Formula; System; Functional; Remark; Isotropic ¹¹⁵In HFCC [MHz]; Smallest-magnitude principal value of the ¹¹⁵In hyperfine tensor [MHz]; Principal ¹¹⁵In hyperfine coupling constant of intermediate magnitude [MHz]; Strongest principal hyperfine coupling to the indium-115 nucleus [MHz]
reduced-density amorphous InGaZnO₄ (ρ = 4.75 g cm⁻³); "In atom (neighbours O at 2.09, 2.13, 2.20, 2.25, 2.30 and 2.44 Å; nearest metal Zn at 2.88 Å; 3.87 Å from the defect) at an O vacancy (charge +1; the missing O was bonded to 1 In and 3 Zn; nearest metals In at 2.1 Å, Zn at 2.1 Å, Zn at 2.4 Å, Zn at 3.0 Å and Zn at 3.1 Å)"; DFT (r2SCAN); "not checked against measurements; a learned potential made the glass; it may ionize in a larger cell; this method's Ga and In couplings were 30 to 70% too small in two measured radicals; the isotropic part lacks core polarization; this form is never the stable one in HSE06"; 150; 149; 150; 151